First-principles data

We ran ωB97M-V//ωB97X-D3(BJ) on gaseous BH2(OMe) (name: methoxyborane) and found that its change in the cation's energy on relaxing from the neutral's geometry is -0.85 eV.

We ran binary-encounter-Bethe (BEB) theory on Hartree-Fock orbitals with an ωB97M-V threshold on gaseous AlMe(OSiMe3) (name: methyl(trimethylsiloxo)aluminium) (remark: not checked against measurements) and found that its total electron-impact ionization cross section at 50 eV is 18.2 Å², its total electron-impact ionization cross section at 70 eV is 19.1 Å², its total electron-impact ionization cross section at 100 eV is 18.4 Å², its total electron-impact ionization cross section at 200 eV is 14.4 Å², its total electron-impact ionization cross section at 500 eV is 8.32 Å² and its total electron-impact ionization cross section at 1000 eV is 5.01 Å².

When a Cl atom (bonded to Zr; Cl-Zr 2.41 Å; one of 2 alike) of intact adsorbed ZrCl4 on amorphous SiO<sub>2</sub> surface at a coverage of 4.1 Si-CH<sub>3</sub> groups per nm² (θ = 0.69 nm⁻²) is calculated with HSE06 ΔSCF on r2SCAN+rVV10 geometries (remark: its lab check passed, but had no case like this; one small patch, and a learned potential made the glass; at best metastable, as a reacted form is lower), the core-level Cl 2p3/2 binding energy (from the vacuum level of the adsorbate-free surface, calibrated to one measured line) is 203.19 eV.

We ran PBEsol on randomly distributed substitutional O on N sites in W<sub>2</sub>N (I4<sub>1</sub>/amd, tetragonal) (concentration 19% on the nitrogen sublattice, 6.2 per 100 sites overall) and found that its density of states at the Fermi level is 0.58 states/(eV atom).

We ran HSE06 on a •N=Si2 center near the interface of Si<sub>4</sub>O<sub>5</sub>N<sub>2</sub> on Si(001) (4.6 Å into the amorphous Si4O5N2 from interface 2, total charge 0, reaction: N-H → bare N + H on a nearby anion) (remark: one path at one site in one model; not checked against measurements) and found that its forward barrier is 2.73 eV, its reverse barrier is 0.54 eV and its reaction energy (final less initial state) is 2.19 eV.

When the Ca–Y pair (neutral atoms, isolated) (most stable electronic state found, E = 0 for the dissociated atoms) is calculated with scalar-relativistic ωB97M-V (remark: not checked against measurements), the interaction energy (0.6 Å apart) is 814.8 eV, the interaction energy (0.7 Å apart) is 507.8 eV, the interaction energy (0.8 Å apart) is 324.3 eV, the interaction energy (0.9 Å apart) is 208.7 eV, the interaction energy (1 Å apart) is 137.6 eV and the interaction energy (1.1 Å apart) is 93.07 eV.

We ran HSE06-D3(BJ)//r2SCAN+rVV10 on the reaction Ge2H6(g) → GeH3* + GeH3* (dissociative adsorption) at two bonded surface atoms (bare Ge and bare Ge) on otherwise H-passivated Si(110) surface (1.25 nm² supercell) (remark: r2SCAN+rVV10 missed its lab check on barriers) and found that its activation barrier (from the adsorbed state) is 0.75 eV, its transition-state energy (relative to the separated reactants) is 0.13 eV and its overall barrier (largest rise from any state to a later one) is 0.75 eV.

When gaseous CF3COOH (name: trifluoroacetic acid) is calculated with binary-encounter-Bethe (BEB) theory on Hartree-Fock orbitals with an ωB97M-V threshold (remark: not checked against measurements), the electron-impact ionization rate coefficient (Maxwellian electrons, kT = 2 eV) is 2.9e-17 m³/s, the electron-impact ionization rate coefficient (Maxwellian electrons, kT = 3 eV) is 3.7e-16 m³/s, the electron-impact ionization rate coefficient (Maxwellian electrons, kT = 5 eV) is 3.8e-15 m³/s and the electron-impact ionization rate coefficient (Maxwellian electrons, kT = 10 eV) is 3.1e-14 m³/s.

When the reaction [C6H5S]* + HfCl4 → Cl* + [C6H5S]HfCl3 at a full inhibitor layer of benzenethiol (bound by PhSH + OH* → C6H5S* + H2O; 4.2 per nm²), less one molecule per cell, on a-HfO<sub>2</sub> (6.7 OH/nm²) (surface cell area 1.19 nm²) is calculated with r2SCAN+rVV10 (remark: not checked against measurements; one patch of a glass that a learned potential made), the reaction energy (from the separated reactants to the separated products) is 0.11 eV.

When the As_Si defect 5.0 Å beneath the Ni/Si-terminated (010) surface of NiSi (b < a < c setting) is calculated with r2SCAN+rVV10 on rescaled rev-vdW-DF2 geometries (remark: the same calculation in rev-vdW-DF2 missed its lab check on pure metals), the substitution energy (As taken from gaseous AsH3 minus 3/2 H2, Si returned to solid Si) is 0.06 eV.

When the (111) γ-surface point halfway along 1/6[11-2] in a random fcc Cu<sub>0.75</sub>Zn<sub>0.25</sub> alloy (segregation-free) is calculated with PBEsol on r2SCAN geometries (remark: not checked against measurements), the generalized stacking fault energy is 147 mJ/m².

We ran r2SCAN on a Ga atom (bonded to 5 O; 2.66 Å from the defect) at interstitial H (charge -1; as a hydroxyl; nearest metals Ga at 2.2 Å, Ga at 2.7 Å, Ga at 3.0 Å, Ga at 3.2 Å and Ga at 3.3 Å) in amorphous Ga<sub>2</sub>O<sub>3</sub> (remark: not checked against measurements; a learned potential made the glass; metals trap two of the electrons, and in HSE06 such forms are almost never as stable as charge +1; includes a lasting rearrangement of the glass; without the cell's charged background, about 0.2 eV higher per unit of positive charge; with the core hole its sign may differ) and found that its initial-state Ga 1s binding-energy shift (relative to its element's mean in the defect-free film) is -0.06 eV and its initial-state Ga 1s binding-energy shift (relative to the same atom without the defect) is 0.17 eV.